Compound, System, Functional, Remark, Result
conversion of adsorbed CCHCH₂CO and adsorbed oxygen into adsorbed CCHCHCO and adsorbed OH on Ru(0001), -, optB88-vdW//rev-vdW-DF2, the same calculation in rev-vdW-DF2 missed its lab check, activation energy Ea (reference: reactants adsorbed separately) 1.31 eV
"dimerized Si(100)-(2×1), θ(H) = 1 ML, one H on every dimer atom", "reaction Si-H* + AlEt3 → Si-AlEt2* + C2H6 (ligand exchange on a hydrogen-ended surface), 1.18 nm² supercell", r2SCAN+rVV10, -, length of the newly formed Al-Si bond in the product 2.46 Å